Computed values

crystal	space group	system	theory	lattice parameter a [Å]	cell length c [Å]	volumetric mass density [g cm⁻³]	mean distance to the closest neighbouring atom [Å]	minimum first-shell coordination distance d_min of La [Å]	longest center-to-vertex distance in the La coordination polyhedron [Å]
LaBiAl2O6 (lanthanum bismuth aluminum oxide)	P42/mcm	P = 12 GPa	PBEsol	5.213	7.484	8.129	1.981	2.449	2.817